rev-vdW-DF2 predicts that monoclinic Al4N2PSb in Cm has a volume of 17 Å³ per atom. HSE06+D3 predicts that monoclinic Se2S in P21 (-1.2% biaxial strain in the (001) plane) has a volume of 29 Å³ per atom. MACE-MPA-0 (machine-learned potential) predicts that tetragonal GaAl4N2As3 in I-4m2 (remark: doubtful: it relaxed to a cell whose proportions differ from the given one's by over 8%) has an elastic stiffness c44 of 50.80 GPa, a VRH Poisson's ratio of 0.335, an empirical Vickers hardness estimate of 5.336 GPa, a polycrystalline longitudinal sound velocity of 5.920 km/s, an aggregate shear-wave velocity V_S of 2.953 km/s and a Debye temperature from elastic constants of 378.9 K. r²SCAN+D3(BJ) predicts that trigonal WHfS2Te2 in P-3m1 (at 3 GPa) has an electronic density of states near the Fermi level (within about 0.4 eV) of 0.428 states/eV per atom. rev-vdW-DF2 predicts that a freestanding sheet of Sc2Sb2STe5 (remark: doubtful: it includes the strain energy of another functional's geometry) has a formation enthalpy of -0.7 eV/atom. rev-vdW-DF2 gives monoclinic SiSe3 in P21/m a volume of 24 Å³ per atom. SevenNet-0 (machine-learned potential) gives MoNi7 in Fm-3m a compression modulus of 210 GPa. MEAM (force field) predicts that tetragonal Cr3Mn4 in I4/mmm has a volume of 12 Å³ per atom. WC gives rhombohedral Al2W5 in R-3m a calculated band gap of 0.0 eV. PBEsol gives tetragonal ZrPd2In5 in I4/mmm a formation enthalpy of -0.4 eV/atom. MS-B86bl predicts that orthorhombic calcium orthostannate in Pbam (+1.5% biaxial strain in the (010) plane) has a ΔE vs. the undeformed cell of 2.969 meV per atom and a mean in-plane stress (negative in compression) of 2.729 GPa. HSE06 predicts that La4ScGa3O12 in P-1 has a volume of 12 Å³ per atom. PET-OMat-S+D3(BJ) (machine-learned potential) gives K2TiBr6 in I4/m a compression modulus of 16 GPa. r2SCAN gives tetragonal Mn4CrSi3 in I4/mcm (remark: doubtful) a formation enthalpy of -0.3 eV/atom. LDA gives tetragonal TaTiPt2 in P4/mmm an electronic density of states near the Fermi level (within about 0.2 eV) of 1.066 states/eV per atom and a mean magnitude of the group velocity on the Fermi surface of 4.500 10⁵ m/s. LDA predicts that hexagonal CaCdPH in P63mc (+2% biaxial strain in the (0001) plane) has a calculated band gap of 0.9 eV. HSE06 predicts that tetragonal Zr2RuPt3Si4 in P-4m2 (at 10 GPa) has a calculated band gap of 0.0 eV. PBEsol predicts that monoclinic Ni5AgCu4Sn2 in Cm has a formation enthalpy of 0.0 eV/atom. r²SCAN+SOC predicts that tetragonal FeGeAl in I4mm has a magnetic moment per atom of 0.3 Bohr magnetons per atom. HSE06 predicts that trigonal Ni7Cu2 in P-31m (at 4 GPa) has a calculated band gap of 0.0 eV. PET-OMAD-S (machine-learned potential) predicts that orthorhombic GaAl5As6 in Pmm2 (+2.4% biaxial strain in the (001) plane) has a ΔE vs. the undeformed cell of 7.718 meV per atom and a mean in-plane stress (negative in compression) of 2.200 GPa. PBEsol gives tetragonal Hf2IrSi2 in P4/mbm (+3% shear strain between [100] and [001]) an electronic density of states near the Fermi level (within about 0.2 eV) of 0.414 states/eV per atom, a ΔE vs. the undeformed cell of 5.897 meV per atom and a shear stress τ of 3.907 GPa. PBEsol gives cubic K2NbRuO6 in Fm-3m a compression modulus of 192 GPa. AM05 predicts that orthorhombic LuScMn4C4 in F222 (+3.6% biaxial strain in the (001) plane) has a calculated band gap of 0.0 eV. PBEsol gives tetragonal Co2Pt3Ni2 in I4mm a formation enthalpy of 0.0 eV/atom. MACE-MPA-0 (machine-learned potential) predicts that Zr2MnRh in Cmmm has a total energy with respect to the P4/mmm configuration with 33% unlike-atom pairs of 17.59 meV per atom. PBEsol predicts that tetragonal InCuFe2S4 in I-42m (+0.75% biaxial strain in the (001) plane) has a volume of 19 Å³ per atom. HSE06 gives tetragonal La2Y2In2O in I4/mmm a compression modulus of 62 GPa. DD-RSH-CAM gives rhombohedral GeCl3 in R-3 a calculated E_g (direct) of 7.068 eV. PBEsol gives rhombohedral NaAgC2N2 in R-3m (remark: without LO-TO splitting) a top zone-centre optical mode of 2205 1/cm. PBEsol predicts that monoclinic SrMg5Ge2O in Cm has a density ρ of 3.463 g cm⁻³, an average nearest-neighbor distance ⟨d_NN⟩ of 2.324 Å, an a of 11.21 Å, a b of 6.142 Å, a cell length c of 5.206 Å and a β angle of the conventional unit cell of 97.62 degrees. N12 predicts that orthorhombic VFe5 in Cmmm (remark: doubtful) has a volume of 11 Å³ per atom.